compound; symmetry; theory; conduction-band effective mass [m_0]
gold iridium fluoride AuIrF6; No. 2; r²SCAN; 4.30